DFT results

Pt5ZnAs (P4/mmm, tetragonal), P-for-As substitution, 1 out of 4
functional: HSE06
substitution energy E_sub: -0.6 eV

Ti3Ta4NbC4 (P3m1, trigonal), neutral native Ta interstitial, 48-atom simulation cell, with respect to the elemental phases
functional: r2SCAN
energy of formation: 4.4 eV